Computed values

* Hf0.5Zr0.5O2:Ca (6.25 cat%) in the monoclinic P21/c phase with compensating V_O on 3.12% of sites, film constrained in plane to the (001) net of the polar phase, biaxially strained by +2%, own lowest-energy orientation, alloy modeled by one Hf15Zr15Ca2O62 SQS: HSE06 on r2SCAN+rVV10 geometries (remark: not checked against measurements) energy of the highest filled state with respect to the polar Pca2_1 film's, with the anions as the alignment reference 0.05 eV, anion-aligned conduction band edge, with the polar Pca21 film's conduction band edge as zero 0.33 eV
* P42/nmc tetragonal HfO2, Gd on 6.25% of cation sites, compensating O vacancies on 1.56% of O sites, film constrained in plane to the (001) net of the polar phase, biaxially strained by -2%, own lowest-energy orientation, alloy modeled by one Hf30Gd2O63 SQS: HSE06 on r2SCAN+rVV10 geometries (remark: not checked against measurements; 4f levels left out) energy of the highest filled state with respect to the polar Pca2_1 film's, with the anions as the alignment reference -0.05 eV, anion-aligned conduction band edge, with the polar Pca21 film's conduction band edge as zero 1.03 eV
* t-HfO2 (P42/nmc) with 3.12% N on the anion sites and 1.56% compensating O vacancies (per O site), lattice-matched to the (111) plane of the polar phase at +2% biaxial strain, in its own lowest-energy orientation, Hf32O61N2 supercell: HSE06 on r2SCAN+rVV10 geometries (remark: not checked against measurements; the tetragonal cell is distorted, and is tetragonal only on average) energy of the highest filled state with respect to the polar Pca2_1 film's, with the anions as the alignment reference 0.07 eV, anion-aligned conduction band edge, with the polar Pca21 film's conduction band edge as zero 0.76 eV
* polar orthorhombic (Pca21) HfO2 with Ce on 6.25% of the cation sites, clamped to the polar phase's (001) plane at +3% biaxial strain, in its own lowest orientation, one quasi-random Hf30Ce2O64 cell: HSE06 on r2SCAN+rVV10 geometries (remark: not checked against measurements) energy of the highest filled state with respect to the polar Pca2_1 film's, with the anions as the alignment reference -0.01 eV, anion-aligned conduction band edge, with the polar Pca21 film's conduction band edge as zero 0.07 eV
* monoclinic (P21/c) HfO2 with La on 6.25% of the cation sites and compensating vacancies on 1.56% of the O sites, clamped to the polar phase's (111) plane at +3% biaxial strain, in its own lowest orientation, one quasi-random Hf30La2O63 cell: HSE06 on r2SCAN+rVV10 geometries (remark: not checked against measurements) energy of the highest filled state with respect to the polar Pca2_1 film's, with the anions as the alignment reference -0.05 eV, anion-aligned conduction band edge, with the polar Pca21 film's conduction band edge as zero 0.01 eV
* Ca-substituted Pbca HfO2 (antipolar orthorhombic), Ca/(all cations) = 6.25%, compensating O vacancy site fraction = 3.12%, film constrained in plane to the (111) net of the polar phase, biaxially strained by -2%, own lowest-energy orientation, alloy modeled by one Hf30Ca2O62 SQS: HSE06 on r2SCAN+rVV10 geometries (remark: not checked against measurements) energy of the highest filled state with respect to the polar Pca2_1 film's, with the anions as the alignment reference -0.11 eV, anion-aligned conduction band edge, with the polar Pca21 film's conduction band edge as zero 0.33 eV
* antipolar orthorhombic (Pbca) ZrO2, clamped to the polar phase's (101) plane at -2% biaxial strain, in its own lowest orientation: HSE06 on r2SCAN+rVV10 geometries (remark: not checked against measurements) energy of the highest filled state with respect to the polar Pca2_1 film's, with the anions as the alignment reference -0.09 eV, anion-aligned conduction band edge, with the polar Pca21 film's conduction band edge as zero -0.10 eV
* P42/nmc tetragonal ZrO2, Er on 6.25% of cation sites, compensating O vacancies on 1.56% of O sites, film constrained in plane to the (111) net of the polar phase, biaxially strained by -2%, own lowest-energy orientation, alloy modeled by one Zr30Er2O63 SQS: HSE06 on r2SCAN+rVV10 geometries (remark: not checked against measurements; 4f levels left out) energy of the highest filled state with respect to the polar Pca2_1 film's, with the anions as the alignment reference -0.12 eV, anion-aligned conduction band edge, with the polar Pca21 film's conduction band edge as zero 0.74 eV
* antipolar orthorhombic (Pbca) ZrO2 with Y on 6.25% of the cation sites and Nb on 6.25% of the cation sites, clamped to the polar phase's (001) plane at +2% biaxial strain, in its own lowest orientation, one quasi-random Zr28Y2Nb2O64 cell: HSE06 on r2SCAN+rVV10 geometries (remark: not checked against measurements) energy of the highest filled state with respect to the polar Pca2_1 film's, with the anions as the alignment reference -0.08 eV, anion-aligned conduction band edge, with the polar Pca21 film's conduction band edge as zero -0.16 eV
* Be-substituted Pbca Hf0.5Zr0.5O2 (antipolar orthorhombic), Be/(all cations) = 3.12%, compensating O vacancy site fraction = 1.56%, film constrained in plane to the (111) net of the polar phase, biaxially strained by 0%, own lowest-energy orientation, alloy modeled by one Zr16Hf15BeO63 SQS: HSE06 on r2SCAN+rVV10 geometries (remark: not checked against measurements) energy of the highest filled state with respect to the polar Pca2_1 film's, with the anions as the alignment reference -0.07 eV, anion-aligned conduction band edge, with the polar Pca21 film's conduction band edge as zero 0.02 eV